Simulation summary

Compound	Space group	System	Functional	Remark	Result
CuNaTe	P4/nmm, no. 129	temperature: 600, doping: 20	r2SCAN's bands with HSE06's correction to the gap (with spin-orbit coupling)	-	calculated bandgap including spin-orbit coupling (negative if the bands overlap) 1.58 eV
Li2AgBiSe3	R3m	-	r2SCAN+rVV10	-	net magnetization 0.00 μB/atom
NiMoP2	P63/mmc, no. 194	-	r2SCAN meta-GGA	-	theoretical density 6.72 g/cm³; formation energy with respect to competing phases -30 meV/atom; E_coh 4.89 eV atom⁻¹; electronic DOS g(EF) 0.26 per eV per atom
Zn2BiLi3O6	C2/m, no. 12	-	HSE06 hybrid DFT	-	calculated band gap Eg 3.11 eV
La2Ge2Se	R-3m	-	r2SCAN+rVV10	-	theoretical density 6.49 g/cm³; formation energy with respect to competing phases 5 meV/atom; E_coh 5.25 eV atom⁻¹; electronic DOS g(EF) 0.39 per eV per atom
MgEu3Si2O8	P-3, no. 147	-	r2SCAN meta-GGA	the magnetic order is undecided	net magnetization 1.50 μB/atom
BiP3O9	P21/c	-	r2SCAN, of the electrons alone, at long wavelengths	-	refractive index 1.736; Δn 0.034
PaNaN2	R-3m, no. 166	-	r2SCAN+rVV10	-	mh* along the heaviest direction 3.72 m_e; energy separation between the highest and second-highest valence bands at the VBM k-point 0.26 eV; minimum energy separation to the next conduction band for states near the CBM 0.84 eV; minimum splitting between the top two valence bands near the VBM 0.19 eV